## KLaSn2O6 in Pmm2
PBE results
B0: 129 GPa

## BAl3PSbAs2 in Amm2
vdW-DF2 results
remark: doubtful
effective mass of electrons: 0.25 m_e